Computed values

a-InGaZnO₄, In atom (with a share of the trapped electrons; neighbours O at 2.19, 2.25 and 2.28 Å; nearest metal In at 2.80 Å; 1.86 Å from the defect) at an O vacancy (charge 0; the missing O was bonded to 2 In and 1 Ga; nearest metals In at 1.9 Å, In at 1.9 Å, Ga at 3.0 Å, In at 3.1 Å and Ga at 3.5 Å) / DFT (r2SCAN) (remark: a learned potential made the glass) / change in s-orbital occupation in the atomic sphere relative to the same atom in the defect-free structure 0.22
MoO2Cl2 adsorbed on hydroxylated β-Ga2O3(010), with 5.8 terminal OH and 5.8 bridging OH per nm², coverage 0.73 per nm², intact / r2SCAN+rVV10 / net Bader charge of the adsorbate -0.09 e / shift in the local vacuum level above the surface upon adsorption 1.15 eV
tetragonal Pd₅ZnSe in P4/mmm, structure optimized with r2SCAN / r2SCAN + Boltzmann transport with a constant relaxation time (remark: this method missed its lab check on Hall coefficients for a constant mean free path; a component's sign depends on the scattering that is assumed) / ordinary low-field Hall coefficient RH for B ∥ a at 295 K (negative for electrons) 4.72 ×10⁻¹⁰ m³/C / 295 K low-field ordinary Hall coefficient (B along c, electrons negative, holes positive) 2.87 ×10⁻¹⁰ m³/C / ordinary Hall coefficient R0 in the weak-field limit at 295 K, averaged over directions (negative for electron-like carriers) 4.11 ×10⁻¹⁰ m³/C
rutile TiO₂ with 2 Y_Ti and 1 V_O per 8-f.u. cell, lowest-energy ordering sampled, (110) thin film, biaxial misfit strain of +2%, Imm2 structure, undistorted rutile axes labeled so that a ≤ b / DFT-PBEsol (remark: the same calculation in PBEsol on the r2SCAN+rVV10 structure missed its lab check; for one orientation of the dopants) / ion-clamped dielectric constant in the a direction 5.46 / electronic dielectric constant ε∞ along b 5.46 / clamped-ion dielectric constant in the c direction 6.02
wurtzite Al₀.₇₅Sc₀.₂₅N doped with 16.7% La on the cation sites, fully relaxed, single Al₂₈Sc₁₂La₈N₄₈ SQS / hybrid DFT (HSE06) (remark: not checked against measurements) / lattice constant a 3.369 angstrom / c-axis lattice parameter 5.202 angstrom
hydroxylated m-HfO₂(001) at a bridging OH coverage of 7.6 nm⁻², C atom (in C6H16HfN2; bonded to 3 H and C; one of 2 alike) of the adsorbed product of the step O-H* + O-Hf(NEtMe)3* → (O)2Hf(NEtMe)2* + HNEtMe (earlier: Hf(NEtMe)4 binds at O-H and loses NEtMe as HNEtMe), at a coverage of 0.95/nm² / PBEsol ΔSCF on r2SCAN+rVV10 geometries (remark: not checked against measurements; the product may have lower forms) / C 1s CLS (ref.: C bonded to 3 H and 1 C in gaseous Hf(NMeEt)4) -0.62 eV
O/Cu(110) with 16.7 O atoms nm⁻² adsorbed on the originally clean surface, reaction 1/2 O2(g) → O(surface), 0.72 nm² supercell / r2SCAN+rVV10 (remark: this method missed its lab check; a rebuilt layer, which a real surface needn't reach; r2SCAN+rVV10's magnetism here may be an artefact) / cumulative average reaction energy up to this coverage, starting from zero -1.64 eV / mean differential reaction energy over the coverage step from 11.2 per nm² to this coverage -1.19 eV
amorphous In-Ga-Zn oxide (In:Ga:Zn = 2:3:1), Ga atom (bonded to 4 O; 2.32 Å from the defect) at an O vacancy (charge +2; the missing O was bonded to 1 In and 2 Ga; nearest metals In at 2.1 Å, Ga at 2.3 Å, Ga at 2.5 Å, Ga at 2.6 Å and Ga at 3.5 Å) / LAK on r2SCAN geometries (remark: such values missed their lab check; a learned potential made the glass; the sign means little, as η is near 1) / C_Q (e²qQ/h) of ⁷¹Ga 16.4 MHz